Simulation summary

[DFT (r2SCAN)] cobalt at a Σ = 17 (410)[001] symmetrical tilt boundary in an fcc copper bicrystal, one solute atom per 0.79 nm² (remark: not checked against measurements): solute segregation energy at the fracture surface, lowest-energy site of both surfaces, relative to a substitutional site in bulk Cu (negative means attraction to the surface) = 0.01 eV
[DFT (r2SCAN)] interfacial Ta in the Cu(111)/N-TaN(0001) coincidence interface (N-terminated TaN, WC structure type), one solute atom per 0.66 nm², matched at 4:3 surface cells, rotated by 30°, TaN strained by -0.6% and -0.6% (remark: not checked against measurements; an idealized interface, with no sites tried inside the TaN; the two sides sheared, so it depends on the coverage; the fracture surfaces are metastable): free-surface segregation energy of a solute from a substitutional site in bulk Cu to the TaN fracture surface (negative if bound) = -3.47 eV
[DFT (r2SCAN)] Zn solute at the CSL-matched Cu(111)‖Ru(0001) interface, one solute atom per 0.72 nm², matched at 13:12 surface cells, rotated by 16.1°, Ru strained by -2.7% and -2.7% (remark: not checked against measurements; an idealized interface, with no sites tried inside the Ru; the conductor would break within itself first): free-surface segregation energy E_seg (substitutional site in bulk Cu → Ru fracture surface, negative if bound) = 0.15 eV
[DFT (r2SCAN)] Mg at the coincidence-lattice interface between Cu(111) and Si-terminated 3C-SiC(111), one solute atom per 0.72 nm², matched at 13:9 surface cells, rotated by 13.9°, SiC strained by -1.4% and -1.4% (remark: not checked against measurements; an idealized interface, with no sites tried inside the SiC; the conductor would break within itself first): solute free-surface segregation energy, Cu fracture surface vs bulk Cu substitutional site (negative if favourable) = -0.59 eV